Calculated properties

r²SCAN+rVV10 predicts that C<sub>6</sub>H<sub>12</sub>MnN<sub>8</sub>O<sub>4</sub> [P-1] has a field gradient Vzz (Mn) of 2.48 ×10²¹ V/m², a field gradient's asymmetry (Mn) of 0.56, a quadrupole coupling size (Mn) of 19.8 MHz and a highest NQR line (Mn) of 5.63 MHz.
r²SCAN+rVV10 predicts that cesium thallium uranium selenide (Cs<sub>3</sub>TlU<sub>2</sub>Se<sub>6</sub>) [C2/m] has an electron density of states mass of 9.1 m_e, an effective density of conduction states at 300 K of 6.9e+20 per cm³, a distance to the next conduction band of its spin of 0.05 eV, a hole mass of 3.1 m_e, a hole density of states mass of 3.5 m_e and an effective density of valence states at 300 K of 1.6e+20 per cm³.
r²SCAN predicts that intermetallic Sc<sub>5</sub>Ni<sub>4</sub>Pt [P4/mmm] has a plasma frequency of 6.16 eV, a rms Fermi velocity of 6.05 ×10⁵ m/s, a resistivity times mean free path of 8.11 ×10⁻¹⁶ Ω m², a lowest plasma frequency of 5.82 eV, a highest plasma frequency of 6.32 eV and a resistivity times mean free path along best axis of 7.67 ×10⁻¹⁶ Ω m².
r²SCAN+U predicts that cobalt fluoride (Co<sub>2</sub>F<sub>5</sub>) [Cc] has a hole mass (at 6° from c) of 14 m_e and a hole mass (along b) of 19 m_e.